Within PBEsol, spinel CdAl2O4 (space group Fd-3m, No. 227) (-1.6% uniaxial deformation along [001]) (remark: without LO-TO splitting) is found to have an ω_max(Γ) of 766 1/cm.

rock-salt InN (space group Fm-3m) was studied in SevenNet-0 (machine-learned potential), where its highest phonon frequency at q = 0 for the cell used in the calculation equals 348.3 1/cm.

Within PBE, ReMoN2O2 (space group Pc, No. 7) (under 2 GPa) is found to have an electronic density of states near the Fermi level (within about 0.4 eV) of 0.320 states/eV per atom.

Within PBE+U, SrNiC2O6 (space group R-3m, No. 166) is found to have a unit-cell parameter a of 4.979 Å and a lattice parameter c of 16.54 Å.

Within PBE, KGdIr2S6 (space group P4/mmm) (at 2 GPa) is found to have an average volume per atom of 20.1 Å^3/atom.

ordered In0.25Ga0.25Al0.5Sb (space group Pm, No. 6) (-1.5% uniaxial deformation along [001]) was studied in PBE (remark: doubtful: the gap is so narrow that the bands may be inverted), where its harmonic mean of the directional hole effective masses equals 0.107 m_e.

Within PBEsol, TiCo (space group Pm-3m, No. 221) (under biaxial strain of -0.75% in the (001) plane) is found to have a density ρ of 7.038 g/cm^3, a mean nearest-neighbor separation of 2.539 Å, a shortest Co–X distance (X in the first shell) of 2.539 Å, a longest Co bond length in the first coordination shell of 2.539 Å and an ε_⊥ (normal to the (001) plane) of 0.988 %.

Within PBEsol, ordered W0.5Mo0.5O3 (space group Cmcm, No. 63) (under biaxial strain of -1.5% in the (001) plane) (remark: doubtful) is found to have an average in-plane normal stress (+ tensile, − compressive) of -5.705 GPa.